Hf3TiN4 [No. 123]
functional: PBEsol
electrical resistivity at 300 K: 18.6 micro-ohm cm

TiNiC [No. 189]
functional: PBEsol
remark: doubtful
electrical resistivity at 300 K: 96.4 micro-ohm cm